{"formula": "tetragonal Ni2InO4", "sg": "I41/amd", "case": "substitutional Mn impurity at the Ni site, 1 in 8", "xc": "DFT (PBEsol)", "length of lattice vector a [Å]": 5.997, "lattice constant c [Å]": 8.485, "mean dopant-site bond length (CN = 6) [Å]": 1.916, "relative variation of the volume per atom [%]": 0.945}
{"formula": "Zr5VRu4", "sg": "P4/mmm", "xc": "DFT (PBEsol)", "remark": "not the ground state; doubtful", "bulk modulus [GPa]": 182}
{"formula": "monoclinic CdZn3S3Te", "sg": "Cm", "case": "neutral Zn vacancy (site 1 of 3), 32-atom cell, from the pure elements", "xc": "HSE06 hybrid DFT", "remark": "doubtful: it includes the strain energy of another functional's geometry", "E_f [eV]": 3.43}
{"formula": "CoPt", "case": "(001) slab, about 7 Å thick, with Pd for the outermost Pt", "xc": "r2SCAN meta-GGA", "magnetization M [μB per atom]": 1.10}
{"formula": "tetragonal RhCo2Ni3Al6", "sg": "P4mm", "case": "substitutional Ge impurity at the Al site (site 4 of 6), 1 in 24", "xc": "BEEF-vdW", "average DOS within approximately ±0.4 eV of the Fermi level [states/eV per atom]": 0.436, "spin polarization ratio near the Fermi energy [%]": 6.59, "maximum local spin moment [μ_B]": 0.275}
{"formula": "tetragonal InAl5As6", "sg": "P-4m2", "case": "substitutional S impurity at the As site (site 2 of 3), 1 in 12", "xc": "HSE06 hybrid DFT", "calculated widest gap in the density of states around EF [eV]": 1.488, "calculated electronic gap between occupied and empty levels [eV]": 0.000}
{"formula": "TiNbSi4", "sg": "C2/m", "xc": "DFT-LDA", "remark": "doubtful: it includes the strain energy of another functional's geometry", "formation enthalpy [eV atom⁻¹]": -0.57}
{"formula": "tetragonal Mg2Pd2Pt4B", "sg": "I4/mmm", "xc": "DFT (PBEsol)", "mean atomic volume [A^3/atom]": 14.4}
{"formula": "tetragonal Y2PtAg", "sg": "P4/mmm", "case": "neutral Ag-on-Pt antisite, 32-atom cell, from the pure elements", "xc": "HSE06 hybrid DFT", "remark": "doubtful: it includes the strain energy of another functional's geometry", "E_f [eV]": 2.00}
{"formula": "stannite Cu2HgSnS4", "case": "substitutional Ga impurity at the Sn site, 1 in 4", "xc": "r2SCAN meta-GGA", "substitutional energy [eV]": -0.78}
{"formula": "monoclinic Sc3HfAl8", "sg": "Cm", "xc": "HSE12s", "average DOS within approximately ±0.4 eV of the Fermi level [states/eV per atom]": 0.371}
{"formula": "trigonal MgCd2HgTe4", "sg": "P3m1", "xc": "r2SCAN meta-GGA", "length of lattice vector a [Å]": 4.624, "lattice constant c [Å]": 15.11}
{"formula": "tetragonal HfFe4Al8", "sg": "I4/mmm", "xc": "DFT (PBEsol)", "average DOS within approximately ±0.4 eV of the Fermi level [states/eV per atom]": 0.538, "spin polarization ratio near the Fermi energy [%]": -16.34, "maximum local spin moment [μ_B]": 1.257}
{"formula": "tetragonal SrHfO3", "case": "substitutional Ti impurity at the Sr site, 1 in 8", "xc": "DFT (PBEsol)", "substitutional energy [eV]": 4.35}
{"formula": "Zn2Hg3Se2Te3", "sg": "Cm", "xc": "r2SCAN meta-GGA", "average distance between Zn and its 4 nearest neighbours [Å]": 2.576, "average distance between Hg and its 4 nearest neighbours [Å]": 2.782}
{"formula": "orthorhombic Mo2Fe", "sg": "Fmmm", "xc": "DFT (PBEsol)", "remark": "doubtful: the cells may differ in a second way, such as a distortion that only some of them made, so their differences needn't come from the stated change", "average DOS within approximately ±0.4 eV of the Fermi level [states/eV per atom]": 1.044}
{"formula": "cubic Sr3GeO5", "sg": "P-43m", "case": "neutral Ge vacancy, 36-atom cell, from the pure elements", "xc": "DFT (PBEsol)", "E_f [eV]": 10.25}
{"formula": "orthorhombic Zr2Co2Sn (100) surface", "sg": "Cmmm", "case": "5.8 Å film", "xc": "rev-vdW-DF2", "WF [eV]": 4.21}
{"formula": "orthorhombic Hf2TiNi4Ge4", "sg": "Immm", "case": "neutral Hf vacancy, 33-atom cell, from the pure elements", "xc": "DFT-LDA", "remark": "doubtful: it includes the strain energy of another functional's geometry", "E_f [eV]": 3.96}
{"formula": "hexagonal Na2AgAuTe2 (11-20) surface", "sg": "P-6m2", "case": "9.3 Å film", "xc": "rMGGAC", "E_vac − E_CBM [eV]": 3.07}
{"formula": "monoclinic Ti3Ni2Si4", "sg": "C2/m", "xc": "DFT-LDA", "average DOS within approximately ±0.4 eV of the Fermi level [states/eV per atom]": 0.533}
{"formula": "rhombohedral Ni2Se3", "sg": "R-3c", "case": "neutral Se vacancy, 30-atom cell", "xc": "DFT (PBEsol)", "average DOS within approximately ±0.4 eV of the Fermi level [states/eV per atom]": 0.622}
{"formula": "LaYAgAl", "sg": "P4mm", "xc": "r2SCAN+SOC", "formation enthalpy [eV atom⁻¹]": -0.38}
{"formula": "monoclinic ZnCoTe2O6", "sg": "P21/c", "xc": "MACE-MPA-0 (machine-learned potential)", "mean atomic volume [A^3/atom]": 12.7}